DFT results

Br atom transfer from adsorbed SiBr2N(CH3)2 to the Si-terminated TaSi2(10-12) surface, leaving SiBrN(CH3)2* was studied in r2SCAN+rVV10//rev-vdW-DF2 (remark: the same calculation in rev-vdW-DF2 missed its lab check), where its reaction barrier measured from the adsorbed reactant equals 0.45 eV.